the gas-phase reaction InH2(NEtMe) → InH + HNEtMe / CCSD(T)//PBE0-D3(BJ) (remark: not checked against measurements) / reaction enthalpy at 298 K 15.3 kJ/mol
gaseous FeI(CO)⁺, quintet, cation of: carbonyliodoiron / ωB97X-D3(BJ) / Hirshfeld charge on the Fe atom 0.62 e / Hirshfeld charge on the I atom 0.07 e / Hirshfeld charge on the carbonyl ligand 0.32 e / Hirshfeld spin population on the Fe atom 3.65 / Hirshfeld spin population on the I atom 0.29 / Hirshfeld spin population on the carbonyl ligand 0.05